DFT results

PBEsol + spin-orbit coupling predicts that the Mg-Pt compound Mg2Pt [I4/mcm, no. 140] has a λ of 0.18, a Σλ_ν/λ for the three lowest phonon branches (ν = 1–3) of 28 %, a critical temperature for superconductivity of 0.00 K, a superconducting critical temperature Tc (anisotropic calculation) of 0.00 K, a renormalized Sommerfeld coefficient γ0(1 + λep) of 2.6 mJ/(K² mol of formula units) and a total DOS at the Fermi level (both spins) of 0.31 per eV per atom.
r2SCAN gives Heusler Cu2TiIn [Fm-3m, no. 225] a λ of 0.28, a Σλ_ν/λ for the three lowest phonon branches (ν = 1–3) of 46 %, a critical temperature for superconductivity of 0.00 K, a superconducting critical temperature Tc (anisotropic calculation) of 0.00 K, a renormalized Sommerfeld coefficient γ0(1 + λep) of 5.5 mJ/(K² mol of formula units) and a total DOS at the Fermi level (both spins) of 0.46 per eV per atom.
PBEsol + spin-orbit coupling gives orthorhombic Ag3Sn a λ of 0.31, a Σλ_ν/λ for the three lowest phonon branches (ν = 1–3) of 23 %, a critical temperature for superconductivity of 0.00 K, a superconducting critical temperature Tc (anisotropic calculation) of 0.00 K, a renormalized Sommerfeld coefficient γ0(1 + λep) of 3.3 mJ/(K² mol of formula units) and a total DOS at the Fermi level (both spins) of 0.26 per eV per atom. In the lab, it shows a superconducting temperature of 1.36 K.
r2SCAN predicts that Zr4BN3 [Pm-3m, no. 221] has a λ of 0.61, a Σλ_ν/λ for the three lowest phonon branches (ν = 1–3) of 29 %, a critical temperature for superconductivity of 5.3 K, a superconducting critical temperature Tc (anisotropic calculation) of 6.0 K, a Tc (McMillan) of 6.1 K and a critical temperature Tc estimated with the Allen–Dynes equation of 6.3 K.
r2SCAN gives Heusler ScPd2Al [Fm-3m, no. 225] a λ of 0.51, a Σλ_ν/λ for the three lowest phonon branches (ν = 1–3) of 67 %, a critical temperature for superconductivity of 0.80 K, a superconducting critical temperature Tc (anisotropic calculation) of 1.1 K, a Tc (McMillan) of 0.93 K and a critical temperature Tc estimated with the Allen–Dynes equation of 0.95 K.
PBEsol + spin-orbit coupling predicts that L12 ZrIr3 [Pm-3m] has a λ of 0.37, a Σλ_ν/λ for the three lowest phonon branches (ν = 1–3) of 29 %, a critical temperature for superconductivity of 0.17 K, a superconducting critical temperature Tc (anisotropic calculation) of 0.27 K, a Tc (McMillan) of 0.20 K and a critical temperature Tc estimated with the Allen–Dynes equation of 0.20 K.
PBEsol + spin-orbit coupling predicts that Zr2SbP [P63/mmc, no. 194] has a λ of 0.13, a Σλ_ν/λ for the three lowest phonon branches (ν = 1–3) of 17 %, a critical temperature for superconductivity of 0.00 K, a superconducting critical temperature Tc (anisotropic calculation) of 0.00 K, a renormalized Sommerfeld coefficient γ0(1 + λep) of 2.7 mJ/(K² mol of formula units) and a total DOS at the Fermi level (both spins) of 0.26 per eV per atom.
PBEsol + spin-orbit coupling gives Zr5CuBi3 [P63/mcm] a λ of 0.30, a Σλ_ν/λ for the three lowest phonon branches (ν = 1–3) of 14 %, a critical temperature for superconductivity of 0.00 K, a superconducting critical temperature Tc (anisotropic calculation) of 0.00 K, a renormalized Sommerfeld coefficient γ0(1 + λep) of 14 mJ/(K² mol of formula units) and a total DOS at the Fermi level (both spins) of 0.49 per eV per atom.
r2SCAN predicts that Zr6ON2 [Pnnm] has a λ of 0.62, a Σλ_ν/λ for the three lowest phonon branches (ν = 1–3) of 8 %, a critical temperature for superconductivity of 4.5 K, a superconducting critical temperature Tc (anisotropic calculation) of 5.0 K, a Tc (McMillan) of 5.0 K and a critical temperature Tc estimated with the Allen–Dynes equation of 5.1 K.
PBEsol + spin-orbit coupling gives the titanium gold indium nitride Ti4AuInN2 [P-6m2, no. 187] a λ of 0.34, a Σλ_ν/λ for the three lowest phonon branches (ν = 1–3) of 16 %, a critical temperature for superconductivity of 0.10 K, a superconducting critical temperature Tc (anisotropic calculation) of 0.15 K, a Tc (McMillan) of 0.13 K and a critical temperature Tc estimated with the Allen–Dynes equation of 0.13 K.
PBEsol + spin-orbit coupling gives the lutetium iridium germanide Lu4Ir7Ge6 [Im-3m, no. 229] a λ of 0.25, a Σλ_ν/λ for the three lowest phonon branches (ν = 1–3) of 6 %, a critical temperature for superconductivity of 0.00 K, a superconducting critical temperature Tc (anisotropic calculation) of 0.00 K, a renormalized Sommerfeld coefficient γ0(1 + λep) of 19 mJ/(K² mol of formula units) and a total DOS at the Fermi level (both spins) of 0.37 per eV per atom.
r2SCAN gives antiperovskite Y3SnC a λ of 0.27, a Σλ_ν/λ for the three lowest phonon branches (ν = 1–3) of 18 %, a critical temperature for superconductivity of 0.00 K, a superconducting critical temperature Tc (anisotropic calculation) of 0.00 K, a renormalized Sommerfeld coefficient γ0(1 + λep) of 6.6 mJ/(K² mol of formula units) and a total DOS at the Fermi level (both spins) of 0.44 per eV per atom.